Calculated properties

| Compound | Symmetry | Case | Functional | Remark | Result |
|---|---|---|---|---|---|
| m-hafnium oxide | - | nitrogen interstitial defect, charge +1, atom: N with 2 O at 1.47 to 1.52 Å and 2 Hf at 2.16 to 2.45 Å, part of the defect | r2SCAN ΔSCF | such values missed their lab check | core-level N 1s binding-energy shift (relative to N on O's site at charge -1) 5.55 eV; initial-state part of the N 1s shift (relative to N on O's site at charge -1) 4.98 eV; final-state (screening) part of the N 1s shift (relative to N on O's site at charge -1) 0.57 eV |
| monoclinic zirconia | P21/c | chlorine substitutional on oxygen next to a nitrogen substitutional on oxygen, charge +3, at a 3-fold site of O, C1 symmetry, atom: the defect's N, with 1 O and 2 Zr as neighbours | r²SCAN | - | on-site force constant (stiffest axis, with all other atoms held) 31.8 eV/Å²; on-site force constant (middle axis, with all other atoms held) 15.8 eV/Å²; on-site force constant (softest axis, with all other atoms held) 5.74 eV/Å² |
| Al3Sc | Pm-3m | free-standing 3.07 nm thick (111) film, 13 atomic layers | RPBE on rescaled r2SCAN geometries | not checked against measurements | excess energy over the bulk crystal (0 K) 0.078 eV/atom; excess energy per nominal surface area (0 K) 1.09 J/m² |
| gas-phase reaction Ta(CH3O)5 → Ta(CH3O)3(HCHO) + CH3OH | - | - | r2SCAN+rVV10//PBE0-D3(BJ) | the same calculation in ωB97M-V missed its lab check on main-group barriers; the saddle lies below the separated products | activation enthalpy at 298 K (one step) 175.9 kJ/mol |
| iridium (Ir) | - | magnesium-vacancy complex, in the lowest form on its migration path | r²SCAN | the same calculation in PBEsol missed its lab check | lowest principal value of the elastic dipole (positive if it expands the crystal) -11.8 eV; middle principal value of the elastic dipole (positive if it expands the crystal) -9.6 eV; highest principal value of the elastic dipole (positive if it expands the crystal) -6.8 eV |
| silicon (Si) | - | chromium on a lattice site, neutral, 2 unpaired electrons, 1e20 defects/cm³ | HSE06 (partly with r2SCAN force constants) + T-matrix and Boltzmann transport | the same calculation in r2SCAN missed its lab check; leaves out scattering by the defect's spin or reorientation; from a small supercell, whose images affect the defect strongly | mean phonon-defect scattering rate from the force-constant change alone (1 THz) 0.19 ns⁻¹; mean phonon-defect scattering rate from the force-constant change alone (1.5 THz) 1.1 ns⁻¹; mean phonon-defect scattering rate from the force-constant change alone (2 THz) 4.5 ns⁻¹; mean phonon-defect scattering rate from the force-constant change alone (3 THz) 230 ns⁻¹; mean phonon-defect scattering rate from the force-constant change alone (4 THz) 150 ns⁻¹; mean phonon-defect scattering rate from the force-constant change alone (6 THz) 110 ns⁻¹ |
| TiN(111), with a full layer of O in the places of the next N, and H on one O in three | - | reaction O-H* + SiMe3(NMe2) → O-SiMe3* + HNMe2 (SiMe3(NMe2) = (dimethylamino)trimethylsilane), 0.93 nm² cell | RPBE//r2SCAN+rVV10 | r2SCAN+rVV10 missed its lab check on barriers; a higher saddle may lie on the way | activation barrier (from the adsorbed state) 1.92 eV; transition-state energy (relative to the separated reactants) 1.97 eV |
| amorphous InGaZnO4 (cooled at 270 K/ps) | - | Zn atom (bonded to 4 O; 3.11 Å from the defect) at interstitial H (charge -1; as a hydroxyl; nearest metals Ga at 2.4 Å, In at 2.5 Å, Zn at 2.6 Å, In at 2.7 Å and Zn at 2.7 Å) | r²SCAN | such values missed their lab check; a learned potential made the glass; it may ionize in a larger cell; metals trap two of the electrons, and in HSE06 such forms are almost never as stable as charge +1; includes a lasting rearrangement of the glass | quadrupole coupling C_Q of ⁶⁷Zn -16.3 MHz; field-gradient asymmetry η 0.48 |